Simulation summary

With GGA-PBEsol, we obtain for hexagonal hafnium zirconium aluminum carbide (HfZrAl3C4) [#187] an E_form of -0.53 eV/atom.
With LDA, we obtain for ZrSSe [P3m1] (remark: doubtful: it includes the strain energy of another functional's geometry) an E_form of -1.51 eV/atom.
With AM05+SOC, we obtain for rhombohedral PbSnPSb [#160] (remark: doubtful: it includes the strain energy of another functional's geometry) an E_form of 0.25 eV/atom.
With GGA-PBEsol, we obtain for orthorhombic CaTiAsBr [#25] an E_form of -0.84 eV/atom.
With GGA-PBEsol, we obtain for monoclinic Ti4HCl [#10] (remark: doubtful: it includes the strain energy of another functional's geometry) an E_form of -0.36 eV/atom.
Calculations on trigonal Mg2Zn4Se3Te3 [#156] with GGA-PBEsol yield an E_form of -0.65 eV/atom.
With optB88-vdW, we obtain for trigonal GaAlAsSb [#156] an E_form of -0.32 eV/atom.
With revTPSS, we obtain for orthorhombic intermetallic Fe2PtNi [#47] (remark: doubtful: it includes the strain energy of another functional's geometry) an E_form of -0.13 eV/atom.
With GGA-PBE, we obtain for cubic CsPbCl3 [Pm-3m] an E_form of -1.57 eV/atom.
Calculations on hexagonal indium gallium telluride (InGaTe2) [#187] with rSCAN (remark: doubtful: it includes the strain energy of another functional's geometry) yield an E_form of -0.43 eV/atom.
Calculations on Cd5Ge3H [I4/mcm] with PET-OMAD-S (machine-learned potential) yield an E_form of 0.22 eV/atom.
Calculations on rhombohedral GeAl2Te4 [#166] with r2SCAN+rVV10 (remark: doubtful: it includes the strain energy of another functional's geometry) yield an E_form of -0.09 eV/atom.